Calculated properties

r²SCAN run on Pca21 Al:ZrO2 (6.25% Al on the cation sublattice, 1.56% compensating V_O on the O sublattice, dopants filling adjacent (001) cation planes in sequence), variable-cell relaxation to zero stress, Zr30Al2O63 supercell (remark: not checked against measurements) finished: unit-cell dimension a = 5.279 Å, lattice parameter b = 5.059 Å, c-axis lattice parameter = 5.085 Å
r²SCAN+rVV10 run on sphalerite-structure AlN:(Be,Si) with 4.17 at.% Be and 4.17 at.% Si relative to all cations, 0 GPa, Al44Be2Si2N48 quasirandom supercell, single configuration (remark: not checked against measurements) finished: unit-cell dimension a = 4.343 Å
r²SCAN run on zirconium-doped, cation-deficient Al0.75Sc0.25N, hexagonal BN-like polymorph with planarity enforced, 6.25% dopant and 2.08% compensating vacancies on cation sites, epitaxially strained to the (0001) plane of the wurtzite phase at +2% biaxial strain, single Al32Sc12Zr3N48 SQS (remark: not checked against measurements) finished: unit-cell dimension a = 3.344 Å, c-axis lattice parameter = 4.424 Å
DFT-LDA run on superlattice of alternating (001) layers of anatase TiO2 and SiO2, C2/c phase, stress-free 2/1 cation-layer sequence, a ≤ b along the ideal anatase cell axes (remark: not checked against measurements) finished: length of lattice vector a = 3.574 Å, b = 3.574 Å, c-axis lattice constant = 9.498 Å, volume per formula unit = 30.27 Å^3, maximum deviation of the cell angles from 90° = 2.4 deg
r²SCAN+rVV10 run on h-BN-like BeO with 41.7% Mg substitution on the cation sublattice, layers constrained to be planar, 0 GPa, Be28Mg20O48 quasirandom supercell, single configuration (remark: not checked against measurements) finished: unit-cell dimension a = 3.052 Å, c-axis lattice parameter = 4.399 Å
r²SCAN+rVV10 run on perovskite-type SrHfO3 with 2 Sr replaced by K and 1 O removed, per 8 formula units, cell relaxed to zero stress, most favorable configuration found, in space group Pm, pseudocubic coordinate system with a ≤ b ≤ c (remark: not checked against measurements) finished: length of lattice vector a = 4.082 Å, b = 4.088 Å, c-axis lattice constant = 4.092 Å, volume per formula unit = 68.27 Å^3, average cation–anion–cation bond angle between linked octahedra = 162.2 deg, maximum deviation of the cell angles from 90° = 0.1 deg
r²SCAN run on rock salt-type Al0.75Sc0.25N:Zn,Hf (4.17% Zn, 4.17% Hf, relative to all cations), 0 GPa, Al32Sc12Hf2Zn2N48 quasirandom supercell, single configuration (remark: not checked against measurements) finished: unit-cell dimension a = 4.214 Å
r²SCAN+rVV10 run on rock salt Al0.75Sc0.25N with Mg on 2.08% of the cation sites and Zr on 2.08% of the cation sites, stress-free, one quasi-random Al34Sc12ZrMgN48 cell (remark: not checked against measurements) finished: unit-cell dimension a = 4.191 Å
GGA-PBEsol run on (Mg, Hf) co-doped layered hexagonal GaN with 16.7% Mg and 16.7% Hf on the cation sites, layers held flat, epitaxially strained to the (0001) plane of the wurtzite phase at +2% biaxial strain, single Ga32Mg8Hf8N48 SQS (remark: not checked against measurements) finished: unit-cell dimension a = 3.348 Å, c-axis lattice parameter = 4.733 Å
r²SCAN+rVV10 run on calcium-doped ZrO2 in the polar Pca2_1 phase, Ca on 6.25% of cation sites with compensating V_O on 3.12% of O sites, (111) growth plane, 0% biaxial strain, disorder represented by a single quasi-random Zr30Ca2O62 supercell (remark: not checked against measurements; the polar phase is strongly distorted) finished: unit-cell dimension a = 5.216 Å, lattice parameter b = 5.096 Å, c-axis lattice parameter = 5.147 Å
GGA-PBEsol run on zinc blende BeO with Zn on 8.33% of the cation sites, stress-free, one quasi-random Be44Zn4O48 cell (remark: not checked against measurements) finished: unit-cell dimension a = 3.862 Å
GGA-PBEsol run on Ru in Fm-3m, at a constant hydrostatic pressure of 4 GPa finished: length of lattice vector a = 3.755 Å
GGA-PBEsol run on (Zn, W) co-doped layered hexagonal GaN with 37.5% Zn and 12.5% W on the cation sites, layers held flat, 0 GPa, Ga24Zn18W6N48 quasirandom supercell, single configuration (remark: not checked against measurements; an electronic state is unsure) finished: unit-cell dimension a = 3.343 Å, c-axis lattice parameter = 4.770 Å
DFT-LDA run on Ca-substituted wurtzite ZnS (33.3% cation-site substitution), 0 GPa, Zn32Ca16S48 quasirandom supercell, single configuration (remark: not checked against measurements) finished: unit-cell dimension a = 3.952 Å, c-axis lattice parameter = 6.148 Å
r²SCAN+rVV10 run on rutile TiO2 with 1 P for Ti and 1 N for O in 16 formula units, lowest arrangement found, stress-free, space group Cm, the ideal rutile cell's axes a ≤ b (remark: not checked against measurements; the rutile cell is partly reconstructed; the rutile cell can't hold a distortion that may lower it) finished: length of lattice vector a = 4.597 Å, b = 4.653 Å, c-axis lattice constant = 2.951 Å, volume per formula unit = 31.56 Å^3
r²SCAN+rVV10 run on h-BN-like ZnS with 33.3% Mg substitution on the cation sublattice, layers constrained to be planar, 0 GPa, Zn32Mg16S48 quasirandom supercell, single configuration (remark: not checked against measurements) finished: unit-cell dimension a = 4.057 Å, c-axis lattice parameter = 5.577 Å